According to r2SCAN meta-GGA, an O atom (bonded to 2 Ga and 1 Zn; 3.07 Å from the defect) at an O vacancy with one H 2.1 Å away (charge -1; as H on metal; the missing O was bonded to 3 Ga; the metals nearest to the vacant site are Ga at 1.5 Å, Ga at 1.7 Å, Ga at 2.5 Å, Ga at 3.5 Å and Zn at 3.5 Å) in amorphous Ga-Zn-O with Ga:Zn = 5:1 (remark: such values missed their lab check; a learned potential made the glass; metals trap two of the electrons) has a C_Q (e²qQ/h) of ¹⁷O of 4.99 MHz and an electric-field-gradient (EFG) asymmetry η of 0.12.
According to LAK on r2SCAN geometries, an O atom (bonded to 2 In and 2 Zn; 3.29 Å from the defect) at interstitial H (charge -1; as H on metal; nearest metals Zn at 1.6 Å, Zn at 1.7 Å, Zn at 3.2 Å, Zn at 3.2 Å and Zn at 3.2 Å) in amorphous In-Zn-O with In:Zn = 1:2 (remark: such values missed their lab check; a learned potential made the glass; usually not the lowest form at this charge) has a C_Q (e²qQ/h) of ¹⁷O of 4.36 MHz.
At the HSE06 on r2SCAN geometries level, an O atom (bonded to 1 In and 2 Ga; 2.89 Å from the defect) at an O vacancy (charge +2; the missing O was bonded to 1 In and 2 Ga; nearest metals Ga at 1.9 Å, Ga at 2.1 Å, In at 2.4 Å, In at 3.4 Å and In at 3.6 Å) in amorphous In-Ga oxide (In:Ga = 1:1) (remark: such values missed their lab check; a learned potential made the glass) shows a C_Q (e²qQ/h) of ¹⁷O of 5.33 MHz.
At the HSE06 on r2SCAN geometries level, an O atom (bonded to 1 Ga and 2 Zn at 1.82 to 1.96 Å) in In-Ga-Zn oxide (amorphous, 1:2:1 metal atomic ratio) (quenched, defect-free, sample ID 6) (remark: such values missed their lab check; a learned potential made the glass) shows a C_Q (e²qQ/h) of ¹⁷O of 4.62 MHz.
According to LAK on r2SCAN geometries, an O atom (bonded to 2 In and 1 Ga; 3.34 Å from the defect) at an O vacancy (charge 0; the missing O was bonded to 1 In and 2 Ga; nearest metals Ga at 1.6 Å, Ga at 1.6 Å, In at 2.3 Å, Ga at 3.5 Å and Ga at 3.8 Å) in In-Ga-Zn oxide (amorphous, 2:3:1 metal atomic ratio) (remark: such values missed their lab check; a learned potential made the glass) has a C_Q (e²qQ/h) of ¹⁷O of -3.34 MHz.
According to LAK on r2SCAN geometries, an O atom (of a hydroxyl; neighbours Zn at 2.10 Å (which has 3 O), In at 2.30 Å (6 O), In at 2.36 Å (6 O); H at 0.981 Å; 0.98 Å from the defect) at interstitial H (charge -1; as a hydroxyl; nearest metals In at 2.6 Å, Zn at 2.8 Å, In at 2.8 Å, In at 2.9 Å and In at 3.0 Å) in In-Ga-Zn oxide (amorphous, 3:1:1 metal atomic ratio) (remark: such values missed their lab check; a learned potential made the glass; it may ionize in a larger cell; metals trap two of the electrons, and in HSE06 such forms are almost never as stable as charge +1; includes a lasting rearrangement of the glass) has a C_Q (e²qQ/h) of ¹⁷O of -5.93 MHz and an electric-field-gradient (EFG) asymmetry η of 0.28.
According to LAK on r2SCAN geometries, an O atom (bonded to 1 In, 1 Ga and 2 Zn; 2.76 Å from the defect) at an O vacancy with one H 2.9 Å away (charge -1; as H on metal; the missing O was bonded to 1 In, 1 Ga and 2 Zn; the metals nearest to the vacant site are Ga at 1.7 Å, In at 1.9 Å, Zn at 2.2 Å, Zn at 2.3 Å and In at 3.6 Å) in amorphous In-Ga-Zn oxide (In:Ga:Zn = 3:2:1) (remark: such values missed their lab check; a learned potential made the glass; it may ionize in a larger cell; metals trap two of the electrons, and in HSE06 such forms are almost never as stable as charge +1) has a C_Q (e²qQ/h) of ¹⁷O of -4.09 MHz.
At the HSE06 on r2SCAN geometries level, an O atom (neighbours In at 2.03 Å (which has 4 O), In at 2.10 Å (6 O), In at 2.20 Å (5 O); 2.63 Å from the defect) at an O vacancy holding two H (charge 0; as two H on metals; the missing O was bonded to 3 In and 1 Ga; nearest metals Ga at 2.1 Å, In at 2.2 Å, In at 2.2 Å, In at 2.3 Å and In at 3.6 Å) in amorphous In-Ga-O with In:Ga = 3:1 (remark: such values missed their lab check; a learned potential made the glass) shows a C_Q (e²qQ/h) of ¹⁷O of 5.89 MHz and an electric-field-gradient (EFG) asymmetry η of 0.60.